DFT results

According to PBEsol, rhombohedral Ba$_{2}$BiSbO$_{6}$ (+1.6% biaxial strain in the (10-10) plane, other dimensions held) has an energy relative to the unstrained cell of 6.383 meV/atom and a mean in-plane stress, positive in tension of 4.091 GPa.
At the GFN1-xTB (tight binding) level, AlAs (-1% uniaxial strain along [111]) shows an energy relative to the unstrained cell of 0.634 meV/atom and a uniaxial stress, positive in tension of -0.952 GPa.
At the PET-OMat-S (machine-learned potential) level, ordered PtNiGe$_{0.5}$Si$_{1.5}$ in No. 99 (-1% biaxial strain in the (001) plane) shows an energy relative to the unstrained cell of 1.701 meV/atom and a mean in-plane stress, positive in tension of -1.992 GPa.
According to CHGNet 0.3.0 (machine-learned potential), 27R-SiC in R3m (+1.2% uniaxial strain along [1-100]) has an energy relative to the unstrained cell of 0.699 meV/atom and a uniaxial stress, positive in tension of 1.751 GPa.
According to PET-OMat-S (machine-learned potential), CdSnPAs in No. 160 (-0.8% uniaxial strain along [0001]) has an energy relative to the unstrained cell of 0.324 meV/atom and a uniaxial stress, positive in tension of -0.465 GPa.
At the MACE-MPA-0+D3(BJ) (machine-learned potential) level, ordered MoS$_{1.5}$Se$_{0.5}$ in No. 164 (+1.5% shear strain between [1-100] and [11-20]) shows an energy relative to the unstrained cell of 1.357 meV/atom and a shear stress of 1.578 GPa.
According to SevenNet-0+D3(BJ) (machine-learned potential), Ca$_{3}$Ga$_{2}$O$_{5}$Cl$_{2}$ in No. 139 (-2% uniaxial strain along [110]) has an energy relative to the unstrained cell of 3.387 meV/atom and a uniaxial stress, positive in tension of -3.913 GPa.
According to MACE-MPA-0 (machine-learned potential), B1 InN (+1.6% biaxial strain in the (001) plane) has an energy relative to the unstrained cell of 5.529 meV/atom and a mean in-plane stress, positive in tension of 4.111 GPa.
According to PBEsol, CoPt$_{3}$Cu$_{2}$ in No. 156 (-3% biaxial strain in the (11-20) plane) (remark: doubtful) has an energy relative to the unstrained cell of 32.06 meV/atom.
According to PET-OMat-S (machine-learned potential), a 2D sheet of Sb$_{2}$SeTe$_{2}$ (+3.6% biaxial strain in its plane) has an energy relative to the unstrained cell of 17.37 meV/atom and a mean in-plane stress, positive in tension of 2.302 N/m.
According to PET-OMAD-S (machine-learned potential), cubic SrTiO3 in Pm-3m (+1.5% biaxial strain in the (001) plane) has an energy relative to the unstrained cell of 5.805 meV/atom and a mean in-plane stress, positive in tension of 5.125 GPa.
At the MACE-MPA-0 (machine-learned potential) level, Cs2Tl2Br3Cl3 in Fmm2 (-0.8% uniaxial strain along [010]) shows an energy relative to the unstrained cell of 0.178 meV/atom and a uniaxial stress, positive in tension of -0.184 GPa.
At the MACE-MPA-0 (machine-learned potential) level, a 2D sheet of HfSTe (+0.5% biaxial strain in its plane) shows an energy relative to the unstrained cell of 0.401 meV/atom and a mean in-plane stress, positive in tension of 0.301 N/m.
At the PET-MAD-S 1.6 (machine-learned potential) level, a sheet of Mo2SSe3 (+1% uniaxial strain in its plane, at right angles to a shortest lattice vector) shows an energy relative to the unstrained cell of 0.966 meV/atom and a uniaxial stress, positive in tension of 1.000 N/m.
At the PBE level, RuAl$_{2}$ in No. 139 (+1% uniaxial strain along [100]) shows an energy relative to the unstrained cell of 0.966 meV/atom and a uniaxial stress, positive in tension of 2.249 GPa.
According to SevenNet-0 (machine-learned potential), YSc2InN4 in Pmm2 (+0.8% biaxial strain in the (001) plane) has an energy relative to the unstrained cell of 1.731 meV/atom and a mean in-plane stress, positive in tension of 2.718 GPa.